First-principles data

tetragonal CGe2Si (P-4m2, tetragonal), -1.5% biaxial strain in the (001) plane | r2SCAN meta-GGA | volume per atom 16.1 Å³/atom
rhombohedral AlGaP2 (R3m, rhombohedral) | PET-OMat-S (machine-learned potential) | volume per atom 20.9 Å³/atom